Task: estimate the r²SCAN result for Ti2NbC (R-3m).
Answer: unscreened Drude ħω_p 4.30 eV, smallest eigenvalue of the unscreened plasma frequency tensor 4.09 eV, lowest plasmon energy 9.79 eV, α$_s$ (opaque sample) 44 %, visible light transmission (VLT) through a 10 nm film 27 % and bandwidth of hyperbolic dispersion 0.00 eV

Q: What does r²SCAN give for monoclinic PdAuGa$_2$ (No. 12)?
A: The unscreened Drude ħω_p is 7.63 eV, the smallest eigenvalue of the unscreened plasma frequency tensor is 5.78 eV, the lowest plasmon energy is 12.23 eV, the localised surface plasmon Q factor (−ε$_1$/ε$_2$) for 633 nm light is 0.96, the α$_s$ (opaque sample) is 30 % and the visible light transmission (VLT) through a 10 nm film is 43 %.

Q: What does r²SCAN give for tetragonal Pt$_6$InBi (No. 123)?
A: The average Bader charge of Pt is -0.37 e, the average Bader charge of In is 1.15 e and the average Bader charge of Bi is 1.07 e.

Q: What does HSE give for monoclinic NaMnTiS$_4$ (No. 10)?
A: The computed VBM–CBM gap is 0.00 eV.

Task: estimate the r²SCAN result for orthorhombic SrEuNb$_4$O$_{12}$ (No. 38).
Answer: Eu local moment 6.55 μB

Task: estimate the r2SCAN+U+rVV10 result for monoclinic CoTcCl$_6$ (No. 12).
Answer: electron effective mass for density of states calculations 12 m_e, effective density of states at the conduction band edge at 300 K 1.1e+21 cm⁻³, energy separation to the next conduction band of the same spin 0.02 eV, effective mass (holes) 4.9 m_e, DOS effective mass m*$_{DOS}$ (holes) 4.2 m_e and N$_V$ (300 K) 2.1e+20 cm⁻³

Q: What does r²SCAN give for mullite-type Bi$_2$Ga$_2$Al$_2$O$_9$?
A: The energy above hull (E$_{hull}$) is 13 meV/atom, the E$_{coh}$ is 5.11 eV/atom, the ρ$_{calc}$ is 6.64 g/cm^3 and the ΔH$_f$ (incl. SOC) is -2.183 eV/atom.

Task: estimate the HSE result for InCl5 (P2/m).
Answer: computed VBM–CBM gap 3.16 eV

Task: estimate the r2SCAN+U result for triclinic Fe$_6$O$_7$F$_5$ (No. 1).
Answer: average Bader volume per Fe atom 7.6 Å³, average Bader volume per O atom 12.7 Å³ and average Bader volume per F atom 11.9 Å³

Task: estimate the r²SCAN result for PrAg2Si2 (I4/mmm).
Answer: intensity reflection coefficient at 450 nm 46 %, intensity reflection coefficient at 550 nm 45 %, intensity reflection coefficient at 633 nm 47 % and intensity reflection coefficient at 650 nm 48 %

Task: estimate the r2SCAN+U result for orthorhombic Sr$_7$CaCo$_2$Fe$_6$O$_{24}$ (No. 38).
Answer: shortest Fe–O distance 1.90 angstrom, shortest Co–O distance 1.91 angstrom, shortest Ca–O distance 2.62 angstrom and shortest Sr–O distance 2.63 angstrom

Q: What does r2SCAN+U give for Sr2NiCoO6 (I4/mmm)?
A: The net magnetization is 0.31 μB/atom.

Task: estimate the r²SCAN result for monoclinic Cu$_8$Au$_2$Si (No. 12).
Answer: shortest Cu–Si distance 2.47 angstrom, Cu–Cu nearest-neighbor distance 2.48 angstrom and shortest Cu–Au distance 2.60 angstrom

Q: What does r2SCAN+rVV10 give for NH4La(C2O4)2 (P21/c)?
A: The average Bader charge of N is -1.17 e, the average Bader charge of H is 0.50 e, the average Bader charge of La is 2.31 e, the average Bader charge of C is 1.74 e and the average Bader charge of O is -1.26 e.

Task: estimate the r²SCAN result for orthorhombic YFeGa$_2$ (No. 65).
Answer: max. atomic-sphere spin moment m$_s$ 2.42 μB

Task: estimate the r²SCAN result for monoclinic Pt$_3$Ga$_5$Si (No. 15).
Answer: PDOS(E$_F$) of platinum 5d orbitals per eV per atom of Pt 0.22, PDOS(E$_F$) of gallium 4s orbitals per eV per atom of Ga 0.076, PDOS(E$_F$) of gallium 4p orbitals per eV per atom of Ga 0.32 and PDOS(E$_F$) of silicon 3p orbitals per eV per atom of Si 0.37

Q: What does r²SCAN give for monoclinic K$_2$Ni$_2$CrSe$_4$ (No. 12)?
A: The enthalpy of formation is -0.83 eV/atom.

Q: What does r²SCAN give for Ga11O15N (P1)?
A: The per-atom electron population of the occupied Ga(4s) states is 0.5, the Ga 4s-band center vs. VBM (occupied states) is -6.10 eV, the per-atom electron population of the occupied Ga(4p) states is 0.8, the Ga 4p-band center vs. VBM (occupied states) is -3.98 eV, the per-atom electron population of the occupied O(2p) states is 4.9 and the O 2p-band center vs. VBM (occupied states) is -3.02 eV.

Q: What does r2SCAN+rVV10 give for Ca2YSe3 (Immm)?
A: The real part of the dielectric function at 633 nm is 1.7 and the absorptive part ε$_2$ of the complex permittivity for 633 nm light is 0.70.

Q: What does r2SCAN+rVV10 give for monoclinic La$_4$P$_2$TeSe (No. 10)?
A: The bandwidth of hyperbolic dispersion is 0.00 eV and the absorptive part ε$_2$ of the interband dielectric function averaged from 800 to 2500 nm is 4.9.

Q: What does r²SCAN give for monoclinic Ba$_{12}$Au$_5$O$_2$ (No. 12)?
A: The resistivity–mean free path product along the worst axis is 85.2 ×10⁻¹⁶ Ω m².

Task: estimate the r²SCAN result for Sc6AlAs2 (P-62m).
Answer: net magnetization 0.66 μB/atom

Task: estimate the r2SCAN+rVV10 result for monoclinic tetrafluorophosphorane (No. 14).
Answer: electron effective mass for density of states calculations 5.9 m_e, effective density of states at the conduction band edge at 300 K 3.6e+20 cm⁻³, splitting between the lowest and second-lowest conduction bands 0.04 eV, effective mass (holes) 3.2 m_e, DOS effective mass m*$_{DOS}$ (holes) 5.7 m_e and N$_V$ (300 K) 3.4e+20 cm⁻³

Task: estimate the r2SCAN+rVV10 result for monoclinic SnSe$_5$ (No. 12).
Answer: m$_h$* along b 0.34 m_e, hole effective mass at 29° from the a* axis 0.74 m_e and effective hole mass along a direction tilted 29° from the c axis 0.97 m_e